Simulation summary

[DFT-LDA] ordered In0.75Ga0.25Te0.25Se0.75 (P3m1, No. 156), Br_Se defect (site 3 of 3), 1/12 substitution (remark: doubtful: the moment doesn't fit the electron count, so bands are partly filled on this k-mesh): total magnetic moment per cell = 0.549 μB, maximum site-projected spin moment = 0.077 μB
[RPBE] LuSH (P4/nmm, No. 129), neutral v_S defect, 24-atom host supercell (remark: doubtful): total magnetic moment per cell = 0.155 μB, maximum site-projected spin moment = 0.006 μB
[DFT (PBEsol)] cubic barium stannate (Pm-3m, No. 221), vanadium substituting for Sn, 1/8 substitution: total magnetic moment per cell = 0.916 μB, maximum site-projected spin moment = 0.843 μB
[DFT (PBEsol)] BC2N (Pmm2, No. 25), neutral v_B defect, 32-atom host supercell (remark: doubtful): total magnetic moment per cell = 0.396 μB, maximum site-projected spin moment = 0.096 μB
[DFT-LDA] molybdenum trioxide-II, neutral v_O defect (site 2 of 3), 32-atom host supercell: total magnetic moment per cell = 0.019 μB, maximum site-projected spin moment = 0.006 μB
[rev-vdW-DF2] BP (boron phosphide) (P63/mmc, No. 194), Si_P defect, 1/18 substitution (remark: doubtful): total magnetic moment per cell = 0.437 μB, maximum site-projected spin moment = 0.049 μB
[DFT (PBE)] α-silicon nitride, neutral v_N defect (site 4 of 4), 28-atom host supercell: total magnetic moment per cell = 0.999 μB, maximum site-projected spin moment = 0.108 μB
[DFT-LDA] Ba2FeTaO6 (P4/mmm), H substituting for O (next to 2 Fe), 8.33% H (remark: doubtful): total magnetic moment per cell = 5.237 μB, maximum site-projected spin moment = 3.295 μB
[DFT (PBEsol)] Al5GaN6 (P3m1, No. 156), neutral v_Al defect (site 5 of 5), 48-atom host supercell (remark: doubtful: the moment doesn't fit the electron count, so bands are partly filled on this k-mesh): total magnetic moment per cell = 1.626 μB, maximum site-projected spin moment = 0.319 μB
[DFT (PBE)] GaSe (gallium selenide), Zn_Ga defect in a sheet, 1/18 substitution (remark: doubtful: the moment doesn't fit the electron count, so bands are partly filled on this k-mesh): total magnetic moment per cell = 0.500 μB, maximum site-projected spin moment = 0.048 μB
[DFT (PBEsol)] ordered In0.5GaAl0.5O3 (R3, No. 146), Hg_In defect, 1/4 substitution: total magnetic moment per cell = 0.999 μB, maximum site-projected spin moment = 0.151 μB
[DFT (PBE)] ordered W0.25Mo0.75S1.5Se0.5 (Pm, No. 6), Bi_S defect (site 1 of 6), 8.33% Bi-doped (remark: doubtful: the moment doesn't fit the electron count, so bands are partly filled on this k-mesh): total magnetic moment per cell = 0.762 μB, maximum site-projected spin moment = 0.190 μB
[DFT (PBEsol)] AlGa5As6 (P3m1, No. 156), Fe_Ga defect (site 3 of 5), 1/15 substitution (remark: doubtful: the moment doesn't fit the electron count, so bands are partly filled on this k-mesh): total magnetic moment per cell = 3.96 μB, maximum site-projected spin moment = 2.907 μB
[mBJ] Nb2YLaO8 (C2, No. 5), neutral v_Nb defect (site 2 of 2), 24-atom host supercell: total magnetic moment per cell = 1 μB, maximum site-projected spin moment = 0.463 μB
[DFT (PBEsol)] ZnMgSiO4 (Imma, No. 74), neutral v_Si defect, 28-atom host supercell: total magnetic moment per cell = 4 μB, maximum site-projected spin moment = 0.626 μB
[DFT (PBEsol)] SnCu3 (P63/mmc, No. 194), Co_Cu defect, 16.7% Co-doped (remark: doubtful): total magnetic moment per cell = 0.424 μB, maximum site-projected spin moment = 0.416 μB
[WC] Al2O3 (alumina) (R3m, No. 160), Zn_Al defect (6-fold site), 1/14 substitution: total magnetic moment per cell = 0.926 μB, maximum site-projected spin moment = 0.108 μB
[r2SCAN meta-GGA] cadmium chromium sulfide thiospinel, neutral v_S defect, 28-atom host supercell: total magnetic moment per cell = 24 μB, maximum site-projected spin moment = 2.860 μB
[WC] In4GaAs5 (Cm), neutral In vacancy (site 3 of 4), 30-atom cell: total magnetic moment per cell = 1.096 μB, maximum site-projected spin moment = 0.213 μB
[DFT (PBE)] Al2Mg3N4 (C2/c, No. 15), Na_Mg defect (12-fold site), 8.33% Na-doped (remark: doubtful: the moment doesn't fit the electron count, so bands are partly filled on this k-mesh): total magnetic moment per cell = 0.587 μB, maximum site-projected spin moment = 0.050 μB
[WC] 2H-silicon carbide, Bi_Si defect, 1/18 substitution (remark: doubtful: the moment doesn't fit the electron count, so bands are partly filled on this k-mesh): total magnetic moment per cell = 0.637 μB, maximum site-projected spin moment = 0.072 μB
[HSE06 hybrid DFT] Zr3SiO8 (Cmmm, No. 65), Sb_Zr defect (site 2 of 2), 1/6 substitution (remark: doubtful): total magnetic moment per cell = 0.000 μB, maximum site-projected spin moment = 0.000 μB
[DFT (PBEsol)] tetragonal strontium titanate (I4/mcm, No. 140), neutral v_Ti defect, 40-atom host supercell (remark: doubtful: the moment doesn't fit the electron count, so bands are partly filled on this k-mesh): total magnetic moment per cell = 2.503 μB, maximum site-projected spin moment = 0.353 μB
[BLYP] Sn4S5Se3 (R3m), Al substituting for Sn (next to 3 S and 3 Se), 1 in 8: total magnetic moment per cell = 0.986 μB, maximum site-projected spin moment = 0.236 μB
[DFT-LDA] ScAlO3 (R32), neutral Al vacancy, 40-atom cell: total magnetic moment per cell = 3 μB, maximum site-projected spin moment = 0.445 μB
[r2SCAN+rVV10] MnMg3O4 (C2/m, No. 12), neutral Mg_Mn defect, 32-atom host supercell: total magnetic moment per cell = 5 μB, maximum site-projected spin moment = 4.152 μB
[DFT (PBEsol)] anatase-type SnO2 (I41/amd), P substituting for O, 1 in 20: total magnetic moment per cell = 1 μB, maximum site-projected spin moment = 0.444 μB
[DFT (PBE)] cubic double perovskite OsCaBa2O6, Cs_Ba defect, 1/8 substitution (remark: not the ground state): total magnetic moment per cell = 5.938 μB, maximum site-projected spin moment = 0.862 μB
[DFT (PBEsol)] O3-potassium chromium disulfide, Sr_K defect, 1/7 substitution: total magnetic moment per cell = 20 μB, maximum site-projected spin moment = 2.676 μB
[DFT (PBE)] CdSiMoO6 (P312), neutral Mo interstitial, 27-atom cell (remark: doubtful: the moment doesn't fit the electron count, so bands are partly filled on this k-mesh): total magnetic moment per cell = 2.311 μB, maximum site-projected spin moment = 1.717 μB
[r2SCAN+rVV10] TiSrLiH6 (F-43m, No. 216), Cd_Li defect, 1/4 substitution: total magnetic moment per cell = 5 μB, maximum site-projected spin moment = 0.694 μB
[DFT (PBEsol)] ordered GaP0.25As0.75 (Pmm2, No. 25), neutral v_As defect (site 2 of 2), 32-atom host supercell (remark: doubtful): total magnetic moment per cell = 0.083 μB, maximum site-projected spin moment = 0.006 μB